Computed values

crystal	space group	case	method	remark	result
Co5Ga4Ge	P4/mmm	(110) surface, 8.0 Å film	HSE	doubtful: it includes the strain energy of another functional's geometry	E_surf 0.94 J/m^2
orthorhombic Al4 As1 P3	Amm2	neutral vacant phosphorus site (site 1 of 4), supercell size: 32 atoms, reference: pure elements	GGA-PBEsol	doubtful	ΔE_f 4.10 eV
Ba4SrTe5	R-3m	neutral F interstitial, 30-atom cell	HSE	-	calculated highest occupied to lowest unoccupied eigenvalue gap 0.000 eV
monoclinic Br1 In1 S2 Sn1	P21/m	nanosheet, 2L	HSE	-	electron affinity (EA) 4.40 eV
triclinic Al2 As1 In2 Sb3(010)	P1	8.8 Å thick	HSE	-	E_surf 0.49 J/m^2
V2Sn3S10	C2/m	-	rVV10	-	lowest ω_opt(Γ) (< 0 if imaginary) -92.70 cm^-1
rhombohedral Ca2 Si2 Sr1 Zn2	R-3m	-	GGA-PBEsol	-	incompressibility 40 GPa
cubic Co2 Ge1 Mn1	Fm-3m	germanium-site copper, 1 of 8 replaced	SevenNet-0 (machine-learned potential)	-	substitution energy 1.35 eV